transition-state theory on optB88-vdW//r2SCAN+rVV10 run on Ru (0001), bare, RuO4 adsorbed on a full inhibitor layer of (dimethylamino)dimethyl(octyl)silane (bound by SiMe2(nOct)(NMe2) → SiC12H28N* + ½ H2; 1.9 per nm²), less one molecule per cell,, 1.57 nm² slab cell, gas phase at 10 Pa (remark: not checked against measurements; the reference layer relaxed to a lower form; with estimated vibrations) finished: log10 θ_eq of the intact molecule at 250 °C, neglecting reactions = 0.0
transition-state theory on rev-vdW-DF2//r2SCAN+rVV10 run on bare c-TaN(100) (distorted), MoO2Cl2 adsorbed on a full inhibitor layer of (dimethylamino)trimethylsilane (bound by SiMe3(NMe2) → SiC5H14N* + ½ H2; 1.9 per nm²), 1.54 nm² slab cell, gas phase at 10 Pa (remark: not checked against measurements; its electronic state is in doubt; the ideal slab's distortion is peculiar to this cell; with estimated vibrations) finished: log10 θ_eq of the intact molecule at 400 °C, neglecting reactions = 0.0
transition-state theory on optB88-vdW//r2SCAN+rVV10 run on α-cristobalite SiO2(101) slab with 4.9 Si-H terminations per nm² of surface, tetrakis(ethylmethylamido)hafnium adsorbed, 1.63 nm² slab cell, gas phase at 10 Pa (remark: not checked against measurements) finished: log10 θ_eq of the intact molecule at 250 °C, neglecting reactions = -6.6
transition-state theory on HSE06-D3(BJ)//r2SCAN+rVV10 run on amorphous HfO2 surface with 6.7 F atoms per nm², tricarbonyl(trimethylenemethane)ruthenium adsorbed on a full inhibitor layer of butanethiol (bound by BuSH + F* → C4H9S* + HF; 4.2 per nm²), less one molecule per cell,, 1.19 nm² slab cell, gas phase at 10 Pa (remark: not checked against measurements; one patch of a glass that a learned potential made; the slab has a lower form; with estimated vibrations) finished: log10 θ_eq of the intact molecule at 250 °C, neglecting reactions = -7.1
transition-state theory on rev-vdW-DF2//r2SCAN+rVV10 run on Cu2O(100) with 5.6 bridging OH per nm² (a model of copper's native oxide), carrying the product of O-H* + Ru(acac)2(CO)2 → O-Ru(acac)(CO)2* + Hacac, H2 adsorbed, 1.43 nm² slab cell, gas phase at 10 Pa (remark: not checked against measurements; the precursor's own reaction is doubtful; the reference surface relaxed to a lower form) finished: log10 θ_eq of the intact molecule at 250 °C, neglecting reactions = -6.2
transition-state theory on rev-vdW-DF2//r2SCAN+rVV10 run on W (110), bare, H2O adsorbed on a full inhibitor layer of butylamine (bound by BuNH2 → C4H10N* + ½ H2; 6.1 per nm²), 1.48 nm² slab cell, gas phase at 10 Pa (remark: r2SCAN+rVV10 missed its lab check on layers' densities and losses) finished: log10 θ_eq of the intact molecule at 250 °C, neglecting reactions = -8.0
transition-state theory on rev-vdW-DF2//r2SCAN+rVV10 run on clean (100)-oriented TiN surface, bis(ethylcyclopentadienyl)ruthenium adsorbed on a full inhibitor layer of ethanethiol (bound by EtSH → C2H5S* + ½ H2; 5.0 per nm²), less one molecule per cell,, 1.78 nm² slab cell, gas phase at 10 Pa (remark: not checked against measurements; with estimated vibrations) finished: log10 θ_eq of the intact molecule at 250 °C, neglecting reactions = -7.0
transition-state theory on optB88-vdW//r2SCAN+rVV10 run on hydroxylated wz-ZnO(0001) slab with a bridging OH surface density of 5.6 nm⁻², bis(ethylcyclopentadienyl)ruthenium adsorbed on a full inhibitor layer of aniline (bound by aniline + OH* → C6H6N* + H2O; 4.9 per nm²), less one molecule per cell,, 1.44 nm² slab cell, gas phase at 10 Pa (remark: not checked against measurements; the polar slab has an unscreened field; with estimated vibrations) finished: log10 θ_eq of the intact molecule at 250 °C, neglecting reactions = -6.6
transition-state theory on rev-vdW-DF2//r2SCAN+rVV10 run on amorphous WO3 with 4.1 OH/nm² (model of the native oxide on W), H2O adsorbed on a full inhibitor layer of 3-hexyne (bound by hexyne + H* → C6H11*; 2.7 per nm²), 1.46 nm² slab cell, gas phase at 10 Pa (remark: r2SCAN+rVV10 missed its lab check on layers' densities and losses; one patch of a glass that a learned potential made) finished: log10 θ_eq of the intact molecule at 250 °C, neglecting reactions = -8.0
transition-state theory on rev-vdW-DF2//r2SCAN+rVV10 run on amorphous MoO3 with 4.1 OH per nm² (a model of molybdenum's native oxide), tricarbonyl(trimethylenemethane)ruthenium adsorbed on a full inhibitor layer of butylphosphonic acid (bound by BuPO3H2 + OH* → PC4H10O3* + H2O; 3.4 per nm²), 1.46 nm² cell, gas at 10 Pa (remark: not checked against measurements; one patch of a glass that a learned potential made; with estimated vibrations) finished: log10 θ_eq of the intact molecule at 250 °C, neglecting reactions = -9.7
transition-state theory on rev-vdW-DF2//r2SCAN+rVV10 run on a-Al2O3 slab with 7.2 surface OH per nm², WOCl4 adsorbed on a full inhibitor layer of (dimethylamino)trimethylsilane (bound by SiMe3(NMe2) + H* → SiC3H9* + C2H7N; 2.7 per nm²), less one molecule per cell,, 1.11 nm² slab cell, gas phase at 10 Pa (remark: not checked against measurements; one patch of a glass that a learned potential made; the adsorbed precursor has a lower state, perhaps behind a barrier; the slab has a lower form; with estimated vibrations) finished: log10 θ_eq of the intact molecule at 400 °C, neglecting reactions = -5.4
transition-state theory on rev-vdW-DF2//r2SCAN+rVV10 run on Cu (111), bare, tricarbonyl(trimethylenemethane)ruthenium adsorbed on a full inhibitor layer of butyl(dimethylamino)dimethylsilane (bound by SiMe2(nBu)(NMe2) → SiC8H20N* + ½ H2; 1.3 per nm²), less one molecule per cell,, 1.48 nm² slab cell, gas phase at 10 Pa (remark: not checked against measurements; with estimated vibrations) finished: log10 θ_eq of the intact molecule at 250 °C, neglecting reactions = -8.3
transition-state theory on rev-vdW-DF2//r2SCAN+rVV10 run on clean (110)-oriented RuO2 surface, HfCl4 adsorbed on a full inhibitor layer of aniline (bound by aniline → C6H6N* + H*; 1.7 per nm²), 1.18 nm² slab cell, gas phase at 10 Pa (remark: not checked against measurements; its electronic state is in doubt; r2SCAN+rVV10's magnetism here may be an artefact; with estimated vibrations) finished: log10 θ_eq of the intact molecule at 250 °C, neglecting reactions = 0.0
transition-state theory on optB88-vdW//r2SCAN+rVV10 run on Si0.5Ge0.5(100)-(2×1), with one H on each dimer atom, tetrakis(ethylmethylamido)hafnium adsorbed, 1.22 nm² cell, gas at 10 Pa (remark: not checked against measurements; crowded by its periodic images; one random arrangement of the alloy) finished: log10 θ_eq of the intact molecule at 250 °C, neglecting reactions = -5.7
transition-state theory on rev-vdW-DF2//r2SCAN+rVV10 run on bare Mo(110), MoCl5 adsorbed on a full inhibitor layer of butyltrihydroxysilane (bound by Si(nBu)(OH)3 → SiC4H11O3* + ½ H2; 5.2 per nm²), 1.54 nm² cell, gas at 10 Pa (remark: not checked against measurements; each molecule is taken to wait as the bound ion; the adsorbed precursor is ionized, so this holds only at about one per cell; the reference layer relaxed to a lower form; with estimated vibrations) finished: log10 θ_eq of the intact molecule at 400 °C, neglecting reactions = -3.5
transition-state theory on optB88-vdW//r2SCAN+rVV10 run on hydroxylated hexagonal La2O3(0001) (10.0 OH/nm²), MoO2Cl2 adsorbed on a full inhibitor layer of butanethiol (bound by BuSH + OH* → C4H9S* + H2O; 5.8 per nm²), 1.20 nm² slab cell, gas phase at 10 Pa (remark: not checked against measurements; the slab has a lower form; the surface has many forms, and lower ones may exist; with estimated vibrations) finished: log10 θ_eq of the intact molecule at 400 °C, neglecting reactions = -10.5
transition-state theory on HSE06-D3(BJ)//r2SCAN+rVV10 run on hydroxylated monoclinic ZrO2(-111), with 4.5 bridging OH per nm², HfCl4 adsorbed on a full inhibitor layer of acetic acid (bound by AcOH + OH* → C2H3O2* + H2O; 4.5 per nm²), less one molecule per cell,, 1.33 nm² cell, gas at 10 Pa (remark: not checked against measurements; with estimated vibrations) finished: log10 θ_eq of the intact molecule at 250 °C, neglecting reactions = 0.0
transition-state theory on rev-vdW-DF2//r2SCAN+rVV10 run on Ir (111), bare, MoO2Cl2 adsorbed on a full inhibitor layer of butanethiol (bound by BuSH → C4H9S* + ½ H2; 5.7 per nm²), less one molecule per cell,, 1.59 nm² slab cell, gas phase at 10 Pa (remark: not checked against measurements; the adsorbed precursor is ionized, so this holds only at about one per cell; with estimated vibrations) finished: log10 θ_eq of the intact molecule at 400 °C, neglecting reactions = -7.3
transition-state theory on HSE06-D3(BJ)//r2SCAN+rVV10 run on Cl/NH-terminated β-Si3N4(0001) (6.0 Cl nm⁻², 6.0 NH nm⁻²), RuO4 adsorbed, 1.50 nm² slab cell, gas phase at 10 Pa (remark: not checked against measurements) finished: log10 θ_eq of the intact molecule at 250 °C, neglecting reactions = -8.6
transition-state theory on optB88-vdW//r2SCAN+rVV10 run on fully OH-covered 4H-SiC(0001) with one OH on each top Si site, tricarbonyl(2,3-dimethylbutadiene)ruthenium adsorbed, 0.98 nm² slab cell, gas phase at 10 Pa (remark: not checked against measurements; on the hexagonally stacked one of this polytype's two terraces) finished: log10 θ_eq of the intact molecule at 250 °C, neglecting reactions = -7.7
transition-state theory on r2SCAN+rVV10 run on Rh (111), bare, bis(ethylcyclopentadienyl)ruthenium adsorbed, 0.99 nm² slab cell, gas phase at 10 Pa (remark: crowded by its periodic images; r2SCAN+rVV10's magnetism here may be an artefact; the adsorbed molecule has a nearly broken bond) finished: log10 θ_eq of the intact molecule at 250 °C, neglecting reactions = 0.0
transition-state theory on rev-vdW-DF2//r2SCAN+rVV10 run on amorphous InGaZnO4 with 6.9 OH per nm², (cyclopentadienyl)tris(dimethylamido)hafnium adsorbed, 1.16 nm² cell, gas at 10 Pa (remark: not checked against measurements; one patch of a glass that a learned potential made; the slab has a lower form) finished: log10 θ_eq of the intact molecule at 250 °C, neglecting reactions = -0.1
transition-state theory on r2SCAN+rVV10 run on a-TiO2 slab with 4.1 surface OH per nm², bis(acetylacetonato)dicarbonylruthenium adsorbed, 1.46 nm² slab cell, gas phase at 10 Pa (remark: not checked against measurements; a lower, reacted state exists; one patch of a glass that a learned potential made) finished: log10 θ_eq of the intact molecule at 250 °C, neglecting reactions = -4.7
transition-state theory on optB88-vdW//r2SCAN+rVV10 run on NH2/H-terminated Si(100)-(2×1) (one of each per dimer, all NH2 on the same side of the dimer row), tricarbonyl(trimethylenemethane)ruthenium adsorbed, 1.18 nm² slab cell, gas phase at 10 Pa (remark: not checked against measurements) finished: log10 θ_eq of the intact molecule at 250 °C, neglecting reactions = -7.8